Computed values

r²SCAN gives tetragonal MnFe2SnN (#123) a local magnetic moment on Mn of -3.03 μ_B, a local magnetic moment on Fe of 2.36 μ_B and a local magnetic moment on N of 0.06 μ_B.